A two-dimensional crystal of PtS2 in P-3m1 (5L) was studied in rev-vdW-DF2, where its hole effective mass mh* harmonically averaged over directions equals 1.723 m_e.
Li2TaNbO6 in R-3 was studied in revPBE, where its hole effective mass mh* harmonically averaged over directions equals 1.886 m_e.
A two-dimensional crystal of ordered Mg0.5Zn0.5Cl2 in P2/m (1 layer thick) was studied in GLLB-SC (remark: doubtful), where its hole effective mass mh* harmonically averaged over directions equals 1.216 m_e.
HfTiN2Cl2 in P2_1/m was studied in PBE+D3(BJ) (remark: doubtful), where its hole effective mass mh* harmonically averaged over directions equals 0.446 m_e.
Tl2Ga2STe3 in Cmcm was studied in PBE, where its hole effective mass mh* harmonically averaged over directions equals 0.551 m_e.
LaScAs2O8 in I-4m2 was studied in PBE (remark: doubtful), where its hole effective mass mh* harmonically averaged over directions equals 1.742 m_e.
A sheet of InGaSe2 in Cm (2 layers) was studied in PBE+D3(BJ), where its hole effective mass mh* harmonically averaged over directions equals 2.366 m_e.
Within PBEsol+U, TiSnGe4Si2O16 in Pmm2 is found to have a hole effective mass mh* harmonically averaged over directions of 1.396 m_e.
A sheet of MoWSe3Te was studied in PBE, where its hole effective mass mh* harmonically averaged over directions equals 0.541 m_e.
Within PBE, K2AgSbCl6 in Fm-3m is found to have a hole effective mass mh* harmonically averaged over directions of 0.357 m_e.
Within r2SCAN, ordered Ba0.5Sr1.5S3 in Imm2 (remark: doubtful) is found to have a hole effective mass mh* harmonically averaged over directions of 1.082 m_e.
Within PBE, HfSnSi2O8 in I-4 (remark: doubtful) is found to have a hole effective mass mh* harmonically averaged over directions of 1.552 m_e.
Within LAK, ordered Al0.8Ga0.2As in Cm is found to have a hole effective mass mh* harmonically averaged over directions of 0.254 m_e.
A two-dimensional crystal of Sb2S3 in R-3m (1 layer thick) was studied in r²SCAN+D4, where its hole effective mass mh* harmonically averaged over directions equals 0.792 m_e.
Within LDA, Cs2Hg2Sb2Se3S3 in Cm is found to have a hole effective mass mh* harmonically averaged over directions of 0.514 m_e.
Y2Lu2SO5 in C2 was studied in r2SCAN (remark: doubtful), where its hole effective mass mh* harmonically averaged over directions equals 1.491 m_e.
Within PBE, La2HfTiO7 in Imma (remark: doubtful) is found to have a hole effective mass mh* harmonically averaged over directions of 0.670 m_e.
CsTlSnCl6 in F-43m was studied in r2SCAN (remark: doubtful), where its hole effective mass mh* harmonically averaged over directions equals 1.766 m_e.
Sr3ZrHf2O9 in Cmmm was studied in mBJ (remark: doubtful), where its hole effective mass mh* harmonically averaged over directions equals 1.469 m_e.
Within PBE, Mg2InGa3O8 in R-3m (remark: doubtful) is found to have a hole effective mass mh* harmonically averaged over directions of 1.578 m_e.
NaLiBa2Pd2H6 in P-3m1 was studied in WC, where its hole effective mass mh* harmonically averaged over directions equals 0.530 m_e and its formation energy referenced to the P63/mmc phases of NaBaPdH3 and LiBaPdH3 equals -0.275 meV per atom.
Within PBE, SnWO5 in Pmc21 (remark: doubtful) is found to have a hole effective mass mh* harmonically averaged over directions of 2.673 m_e.
Within PBE, Ag4AlIn3Te8 in C2 (remark: doubtful: the gap is so narrow that the bands may be inverted) is found to have a hole effective mass mh* harmonically averaged over directions of 0.091 m_e.
Within vdW-DF-cx, KRb2AgCr2O8 in P-3m1 (remark: doubtful) is found to have a hole effective mass mh* harmonically averaged over directions of 4.746 m_e.